First-principles data

Q: What does r2SCAN give for the (100) surface of HfZrN2O (space group I4mm) (6.0 Å film)?
A: The γ_surf is 1.23 J/m².

Task: estimate the HSE06 result for MgCu6Zn6 (10-11) (space group P6/mmm) (3.8 Å film) (remark: doubtful: it includes the strain energy of another functional's geometry).
Answer: γ_surf 1.14 J/m²

Task: estimate the N12 result for Ti8Si (100) (space group I4/mmm) (17.2 Å film) (remark: doubtful: it includes the strain energy of another functional's geometry).
Answer: γ_surf 2.24 J/m²

Q: What does PBEsol give for the (11-20) surface of LaScNi2Ga2 (space group P-3m1) (8.5 Å film)?
A: The γ_surf is 1.55 J/m².

Q: What does r²SCAN+SOC give for the (100) surface of Zr2TaSi2 (space group P4/mbm) (17.1 Å film) (remark: doubtful: it includes the strain energy of another functional's geometry)?
A: The γ_surf is 2.70 J/m².

Task: estimate the MS-B86bl result for Mo3Co2NiSi3 (11-20) (space group P3m1) (7.6 Å film) (remark: doubtful: it includes the strain energy of another functional's geometry).
Answer: γ_surf 2.12 J/m²

Q: What does MACE-MPA-0 (machine-learned potential) give for the (10-10) surface of UPtSn (space group P-62m) (12.6 Å film)?
A: The γ_surf is 1.21 J/m².

Q: What does PBEsol give for TaNiGe (010) (space group Pnma) (5.6 Å film)?
A: The γ_surf is 2.59 J/m².